First-principles data

[PET-OMat-S (machine-learned potential)] HfZrSi2 [P21/m], (010) surface, 5.7 Å film: surface energy γ = 1.79 J m⁻²
[r²SCAN] NaAlSSe [#160] (remark: doubtful): hole effective mass mh* harmonically averaged over directions = 0.512 mₑ
[r²SCAN] ScBi2FeO6 [R3], Cl substituting for O (site 1 of 2), 4.17% Cl (remark: not the ground state): avg. dopant–NN distance (4 neighbors) = 2.881 Å, volume change per atom = 10.96 %
[PBE] ZrRuSi [#189]: density of states within about 0.4 eV of the Fermi energy = 0.477 states/eV per atom
[PBE] TaNbN₂ [#164]: density of states within about 0.2 eV of the Fermi energy = 0.291 states/eV per atom, Fermi velocity averaged over the Fermi surface = 4.287 10⁵ m/s
[PBE] HfNbO4 [P4/mmm], (101) surface, 11.6 Å film: nearest-neighbor distance averaged over all atoms = 2.143 Å, slab thickness d between the centres of the outermost atoms = 10.24 Å, smallest interatomic separation = 2.064 Å
[rev-vdW-DF2] HfPtS₂Te₂ [#6], Se_S (next to 1 Hf and 2 Pt), 1/8 substitution: lattice parameter a = 6.202 Å, cell parameter along the b axis = 3.767 Å, unit-cell edge length c = 6.223 Å, avg. dopant–NN distance (3 neighbors) = 2.622 Å, volume change per atom = 0.926 %
[PBEsol+D3(BJ)] CdI2-type MgBr2 [P-3m1], sheet, 4 layers: electron affinity χ = 2.34 eV
[HSE06] InGa₃S₄ [#156], neutral V_S (site 4 of 4), simulation box of 32 atoms: calculated widest band gap in the vicinity of the Fermi level = 1.341 eV, calculated energy gap between occupied and unoccupied states = 1.341 eV
[PET-OMat-S (machine-learned potential)] AgCu5Sn2 [Pmm2], neutral Sn vacancy (site 2 of 2), 32-atom cell, from the pure elements: formation energy E_f = 1.49 eV
[PBE] LaYNb2O8 [C2]: conduction-band effective mass = 1.38 mₑ
[HSE03] Pt₄SeS₇ [#156], 2D form, 2-layer stack (remark: doubtful): IP = 5.93 eV
[PET-OMat-S+D3(BJ) (machine-learned potential)] ZnCd₂Hg₃S₃Te₃ [#8], (010) facet, 6.5 Å thick: surface energy γ = 0.37 J m⁻²
[PBEsol] RhCo [P63/mmc], (10-10) surface, 9.0 Å film: nearest-neighbor distance averaged over all atoms = 2.506 Å, slab thickness d between the centres of the outermost atoms = 7.781 Å, smallest interatomic separation = 2.406 Å
[LDA] PdAsP [#9]: conduction-band effective mass = 0.30 mₑ
[PBE0@PBE] Cd₂SeS [#115]: calculated energy band gap = 2.35 eV